Computed values

[HSE] lithium gallate [P41212, No. 92]: magnetic moment = 0.00 Bohr magnetons per atom
[r²SCAN] barium orthotellurate [P21/c, No. 14]: E_f = -2.50 eV per atom
[HSE] Mg4Nb2O9 [P-3c1]: computed minimum vertical gap between the valence and conduction bands = 5.38 eV, bandgap calculated with spin–orbit coupling (SOC) = 5.36 eV, ρ = 4.41 g/cm3, E_hull (compound itself excluded from the hull) = -21 meV atom⁻¹
[Boltzmann equation in r2SCAN+rVV10] B1 strontium telluride: coherence fraction κC/(κP + κC) at 300 K from r2SCAN BTE calculations = 0.48 %, r2SCAN Boltzmann-transport lattice thermal conductivity anisotropy (highest/lowest direction) at 300 K = 1.00, lattice contribution to the thermal conductivity along the least conducting axis at 300 K, calculated by solving the BTE with the r²SCAN functional = 11.19 W m⁻¹ K⁻¹, average phonon linewidth-to-frequency ratio at 300 K from the Boltzmann transport equation with r2SCAN = 0.83 %, mean κ_lat at T = 300 K obtained by solving the phonon Boltzmann equation with r2SCAN force constants = 11.19 W m⁻¹ K⁻¹
[HSE] Ge7Se [C2/m, No. 12]: E_f = 0.00 eV per atom
[r2SCAN+rVV10] Cd3Zn5Br16 (cadmium zinc bromide) [P2/m, No. 10]: ρ = 5.10 g/cm3, E_hull (compound itself excluded from the hull) = 36 meV atom⁻¹, E_coh = 2.49 eV per atom
[an index that was given by hand] Ca2TeBr2 [R3m, No. 160], gap: HSE06, wavelength: 193, period: 100, width: 30, height: 150 (remark: with an index that was given by hand): extinction ratio of the wire-grid polariser at a wavelength of 193 nm = 62.0 dB, transmission of the wire grid at 193 nm = 28 %, film n at 193 nm = 2.22, extinction coefficient k of the film at 193 nm = 1.17
[the Boltzmann equation for a metal (on r2SCAN's electron-phonon coupling, with PBEsol's spin-orbit correction)] PtAg2H2 (platinum silver hydride) [Cmcm, No. 63], spin-orbit: if heavy: resistivity due to phonon scattering at 300 K, calculated with the r2SCAN functional and any correction for spin-orbit interaction = 5.93 uOhm cm, ρel-ph (T = 300 K, lowest-resistivity direction) = 4.03 uOhm cm, ratio of the largest to the smallest principal resistivity = 15.88, r2SCAN electron mean free path at 300 K, including any spin-orbit correction = 31.8 nm, r2SCAN Drude scattering time τ of electrons at 300 K, including any SOC correction = 29.0 fs, r2SCAN square-wire resistivity ρ (w = 8 nm, T = 300 K, any SOC correction included) = 20.5 uOhm cm